- LaPt$_{2}$Ga$_{3}$ (Cmcm): r²SCAN permittivity at 633 nm (ε1) -1.9, permittivity at 633 nm (ε2) 22
- Ti$_{6}$FeSb$_{2}$ (P-62m): r²SCAN permittivity at 633 nm (ε1) 1.3, permittivity at 633 nm (ε2) 21
- Ca3Mg2Al4 (C2/m): r²SCAN permittivity at 633 nm (ε1) -8.9, permittivity at 633 nm (ε2) 21
- Zr$_{3}$Zn$_{2}$ (C2/m): r²SCAN permittivity at 633 nm (ε1) 2.7, permittivity at 633 nm (ε2) 24
- PrPdP (P6$_{3}$/mmc): r²SCAN permittivity at 633 nm (ε1) 3.9, permittivity at 633 nm (ε2) 17
- Zr$_{2}$NiRh (P2$_{1}$/m): r²SCAN permittivity at 633 nm (ε1) -1.7, permittivity at 633 nm (ε2) 24
- LaPd$_{4}$Cu$_{2}$Al (R-3m): r²SCAN permittivity at 633 nm (ε1) -7.5, permittivity at 633 nm (ε2) 13
- Nb$_{2}$MoRu$_{5}$B$_{2}$ (P4/mbm): r²SCAN permittivity at 633 nm (ε1) 26, permittivity at 633 nm (ε2) 33
- Sc$_{2}$GaAl$_{2}$ (Amm2): r²SCAN permittivity at 633 nm (ε1) 2.2, permittivity at 633 nm (ε2) 22
- Ti$_{3}$AlC$_{4}$ (Pm-3m): r²SCAN permittivity at 633 nm (ε1) 1.3, permittivity at 633 nm (ε2) 16
- VMnGa (P6$_{3}$/mmc): r²SCAN permittivity at 633 nm (ε1) 4.3, permittivity at 633 nm (ε2) 23
- NiSnBi (R-3m): r²SCAN+rVV10 permittivity at 633 nm (ε1) -0.80, permittivity at 633 nm (ε2) 20
- IrAuSb$_{4}$ (P2$_{1}$/c): r²SCAN permittivity at 633 nm (ε1) 8.1, permittivity at 633 nm (ε2) 35
- YAu$_{4}$ (I4/m): r²SCAN permittivity at 633 nm (ε1) -6.4, permittivity at 633 nm (ε2) 19
- Sc$_{4}$IrAg (F-43m): r²SCAN permittivity at 633 nm (ε1) 1.7, permittivity at 633 nm (ε2) 28
- Pd5Cu7 (C2/m): r²SCAN permittivity at 633 nm (ε1) -9.8, permittivity at 633 nm (ε2) 17
- Sc$_{2}$AsP (P6$_{3}$/mmc): r²SCAN permittivity at 633 nm (ε1) 9.5, permittivity at 633 nm (ε2) 13
- Ni5PtSn2 (I4/mmm): r²SCAN permittivity at 633 nm (ε1) -12, permittivity at 633 nm (ε2) 25
- DyCr$_{2}$Ge$_{2}$ (I4/mmm): r²SCAN permittivity at 633 nm (ε1) 15, permittivity at 633 nm (ε2) 22
- LaMg$_{2}$AuSn (I4mm): r²SCAN permittivity at 633 nm (ε1) -7.4, permittivity at 633 nm (ε2) 19
- Mg$_{2}$Ag$_{4}$Ga$_{5}$ (Immm): r²SCAN permittivity at 633 nm (ε1) -21, permittivity at 633 nm (ε2) 34
- Zr$_{2}$NiSn (P2$_{1}$/m): r²SCAN permittivity at 633 nm (ε1) 2.5, permittivity at 633 nm (ε2) 13
- Sc$_{3}$ZrZn$_{4}$ (P4/mmm): r²SCAN permittivity at 633 nm (ε1) 3.2, permittivity at 633 nm (ε2) 20
- LaIr$_{2}$SnP (P4/nmm): r²SCAN permittivity at 633 nm (ε1) 3.9, permittivity at 633 nm (ε2) 13
- ScNbNi$_{6}$ (Pmm2): r²SCAN permittivity at 633 nm (ε1) 0.80, permittivity at 633 nm (ε2) 31
- Ti$_{5}$Mo$_{4}$Pd (P4/mmm): r²SCAN permittivity at 633 nm (ε1) -4.6, permittivity at 633 nm (ε2) 19
- Y$_{3}$RhIn$_{3}$Sn$_{2}$ (P-62m): r²SCAN permittivity at 633 nm (ε1) 11, permittivity at 633 nm (ε2) 19
- MnFeIrSi (F-43m): r²SCAN permittivity at 633 nm (ε1) 8.3, permittivity at 633 nm (ε2) 16
- BaLaMg2Rh (P4/mmm): r²SCAN permittivity at 633 nm (ε1) 1.5, permittivity at 633 nm (ε2) 13
- MnRuPdAl (F-43m): r²SCAN permittivity at 633 nm (ε1) 4.9, permittivity at 633 nm (ε2) 18
- BaSn$_{3}$ (R-3m): r²SCAN permittivity at 633 nm (ε1) -5.4, permittivity at 633 nm (ε2) 21
- Sr$_{3}$Cu$_{4}$Si$_{2}$ (C2/m): r²SCAN permittivity at 633 nm (ε1) -4.5, permittivity at 633 nm (ε2) 15